CuBiSe2 (R3m)
functional: PBEsol
ΔHf: -0.18 eV/atom
expt.: CuBiSe2 (phase not stated): formation enthalpy -105.9 kJ/mol, or -0.2744 eV/atom (298 K, EMF)